{"formula": "cubic TiMnIrRu", "sg": "P-43m, no. 215", "xc": "HSE06", "remark": "doubtful: it includes the strain energy of another functional's geometry", "relative energy vs. F-43m ordering [meV/atom]": -18.78}
{"formula": "cubic MgNi2Sb", "sg": "Fm-3m, no. 225", "xc": "PBEsol", "wavenumber of the lowest-lying optical phonon at the Brillouin zone centre (negative if imaginary) [cm-1]": 109.0}
{"formula": "monoclinic AgCuO2", "sg": "P2_1/c, no. 14", "case": "+1.8% shear, axes [100] and [010]", "xc": "vdW-DF3-opt1", "strain energy [meV/atom]": 0.527, "shearing stress [GPa]": 0.796}
{"formula": "Sr3Bi2S6", "sg": "R-3m", "xc": "LDA", "harmonic mean of the directional hole effective masses [m0]": 2.596}